With r²SCAN, we obtain for Li₅Mg₂Ag₅(110) (space group #12) a surface energy of 0.78 J/m2.